{"formula": "In₂AlP₃", "sg": "P3m1", "xc": "DFT-HSE06", "computed widest gap near the Fermi level [eV]": 1.904, "computed gap between filled and empty levels [eV]": 1.904}
{"formula": "Nb₂AlC MAX phase", "sg": "P6₃/mmc", "xc": "DFT-PBEsol", "lattice constant a [Å]": 3.088, "lattice constant c [Å]": 13.85, "observed": "a = 3.1, c = 13.8 Å (MAX phase)"}
{"formula": "Na₄TlCl₄Br", "sg": "R-3m", "case": "neutral Br antisite on the Cl site (BrCl) (next to 3 Na and 3 Tl), 30-atom host supercell", "xc": "HSE06@PBE", "computed widest gap near the Fermi level [eV]": 4.204, "computed gap between filled and empty levels [eV]": 4.204}
{"formula": "L12 yttrium trialuminide", "case": "Ca dopant on an Y site (CaY), dopant: Ca, 25%", "xc": "DFT-PBEsol", "density of states within about 0.4 eV of the Fermi level [states/eV per atom]": 0.316}